TASK gives the Cs<sub>2</sub>TlSb(010) surface (space group Imm2, #44) (9.4-Å-thick slab) an EA of 0.55 eV.

PBEsol predicts that the MgMnBi<sub>2</sub>S<sub>4</sub>Cl<sub>2</sub>(010) surface (space group C2/m, #12) (7.7-Å-thick slab) (remark: not the ground state) has an EA of 4.17 eV.